Computed values

We ran DFT-HSE06 on Ra2Pb (#62) and found that its ΔHf is -0.5 eV atom⁻¹.
We ran DFT-r2SCAN on Zn4Be3Si3O13 (P-43n) and found that its ΔHf is -2.5 eV atom⁻¹.
We ran r2SCAN+U on Ba2MnTiO6 (#225) and found that its ΔHf is -2.9 eV atom⁻¹.
When YTa2O5N (#4) is calculated with DFT-r2SCAN, the ΔHf is -3.0 eV atom⁻¹.